DFT results

R-niobia, (010) biaxial strain, ε = +1% / HSE06 / calculated band gap E_g: 3.9 eV [experiment: unstrained Nb2O5 (U3O8 type): band gap = 3.3 eV]
In2CS (I-42d), +4.5% uniaxial strain along [110], other dimensions held / HSE06 / strong-absorption edge at α = 10 × 10⁴ cm⁻¹: 2.890 eV / reflectance at 589 nm: 23.03 % / real refractive index (589 nm): 2.830 / 589 nm extinction coefficient: 0.193 / real refractive index (193 nm): 2.058 / 193 nm extinction coefficient: 2.071
Pd3Pt4Fe (I4/mmm, No. 139) / MACE-MPA-0 (machine-learned potential) (remark: without LO-TO splitting) / ω_max(Γ): 209 1/cm
C2HCl5 (Pnma), +0.8% uniaxial strain along [001] / r²SCAN+D4 / volume per atom: 21 Å³ per atom